Computed values

Ba3NiNb2O9 in P-3m1, (0001) surface, ending in half a plane of Ni over BaO3, from the bulk band edges / r²SCAN+U / CBM depth below vacuum 1.3 eV
Y3ScO6 in R-3, (10-11) facet, outermost layer half a layer of Y, subsurface O and O, from the bulk band edges / HSE06 / CBM depth below vacuum -0.1 eV
LiYW2O8 in P2/c, (011) facet, outermost layer half a layer of Li2O2, subsurface O, from the bulk band edges / r²SCAN / CBM depth below vacuum 3.9 eV
Fe2GeO4 in I4_1/a, (110) facet, outermost layer Ge, subsurface Fe2O4, from the bulk band edges / r²SCAN+U / CBM depth below vacuum 2.7 eV
KAlAs2O7 in P-1, (1-10) surface, ending in 2 O over 2 O and Al, from the bulk band edges / r²SCAN / CBM depth below vacuum 3.6 eV
rankinite (Ca3Si2O7), (10-1) facet, outermost layer O, subsurface O, Ca and SiO, from the bulk band edges / HSE06 / CBM depth below vacuum 1.4 eV
Li3PO4 in Pnma, (210) surface, ending in Li over O and Li, from the bulk band edges / HSE06 / CBM depth below vacuum -0.7 eV
MgSc2O4 in Fd-3m, (100) facet, outermost layer half a layer of Mg, subsurface Sc2O4, from the bulk band edges / HSE06 / CBM depth below vacuum 1.1 eV
La2ZnTiO6 in P2_1/c, (010) facet, outermost layer O, subsurface O and La, from the bulk band edges / HSE06 / CBM depth below vacuum 2.2 eV
SnGe2O6 in C2/c, (100) facet, outermost layer O, subsurface Sn, from the bulk band edges / HSE06 / CBM depth below vacuum 5.4 eV
Be2Si2As3P in C2, (110) surface, ending in half a plane of As over Be, As and Si, from the bulk band edges / HSE06 / CBM depth below vacuum 3.5 eV
TlCuHfSe3 in Cmcm, (011) facet, outermost layer Cu, subsurface Se, from the bulk band edges / HSE06 / CBM depth below vacuum 4.0 eV
Ba3Er2Cu2PtO10 in C2/m, (100) surface, ending in ErO2 over O, from the bulk band edges / HSE06 (remark: 4f levels left out) / CBM depth below vacuum 1.0 eV
AgZn2GaO4 in I-42m, (001) surface, ending in half a plane of Zn over 2 O, from the bulk band edges / r²SCAN / CBM depth below vacuum 5.0 eV
Zn2O(SO4) in C2/m, (001) facet, outermost layer O, subsurface S, from the bulk band edges / r²SCAN / CBM depth below vacuum 4.6 eV
CsMnI3 in P6_3/mmc, (11-20) facet, outermost layer half a layer of CsMnI, subsurface 2 I, from the bulk band edges / r²SCAN+U+rVV10 / CBM depth below vacuum 2.3 eV